{"compound": "MoNi3/silicon(100) interface", "method": "DFT-r2SCAN", "interfacial energy σ [J/m²]": -0.33}
{"compound": "amorphous AlN on InAs", "method": "r2SCAN with hybrid band edges", "remark": "a learned potential made the glass; this method failed its lab check", "ΔEc (AlN relative to InAs) [eV]": 2.413, "ΔEv (InAs relative to AlN) [eV]": 0.99}
{"compound": "hexagonal strontium(0001) grown on tetragonal Cu2CdSiTe4(110)", "method": "r2SCAN+rVV10", "shortest interatomic distance across the interface [Å]": 2.96, "interface dipole [eV]": -2.06}
{"compound": "platinum(001) on top of wurtzite-structured zinc oxide (10−10)", "method": "r2SCAN+rVV10", "equilibrium interface separation deq [Å]": 1.96}
{"compound": "cubic carbon(100) grown on tetragonal Sm2O2Te(103)", "method": "r2SCAN+rVV10", "shortest interatomic distance across the interface [Å]": 1.43}
{"compound": "amorphous B0.6Ta0.4O1.9 on GaN", "method": "dielectric-dependent PBE0", "remark": "a learned potential made the glass", "calculated insulator band gap [eV]": 6.770}
{"compound": "Si→N substitution at the NiSi2(001)/Si(001) junction interface", "system": "1.69·10¹⁴ at./cm²", "method": "DFT-HSE06", "remark": "another sort of site lies lower; a nearly equal site gives another shift; this method puts another site lower; an idealized interface; the same calculation in r2SCAN failed its lab check", "dopant-induced shift of the electron Schottky barrier [eV]": 0.05}
{"compound": "cubic V3Sb(110) grown on X1-La2SiO5(100)", "method": "r2SCAN+rVV10", "remark": "this method failed a lab check: work of separation", "work of separation [J/m²]": 1.86}
{"compound": "palladium(001) on top of rock salt-structured potassium chloride (001)", "method": "r2SCAN+rVV10", "equilibrium interface separation deq [Å]": 2.64}
{"compound": "triclinic HZO(001) grown on bcc tantalum(100)", "method": "r2SCAN+rVV10", "remark": "an idealized interface; this method failed its lab check", "clamped-ion inverse interface capacitance [m²/F]": -2.7, "extra SiO₂-equivalent thickness with electronic screening only [Å]": -0.9}
{"compound": "cadmium(0001) on top of hafnium oxide (−111) (baddeleyite type)", "method": "r2SCAN+rVV10", "remark": "this method failed a lab check: a work of adhesion's change between two substrates", "work of separation [J/m²]": 0.62, "Wad (capped at 2γ_metal) [J/m²]": 0.62, "equilibrium contact angle [degrees]": 69}
{"compound": "barium/β-Ga2O3(-201) interface", "method": "DFT-r2SCAN", "interfacial energy σ [J/m²]": -3.97}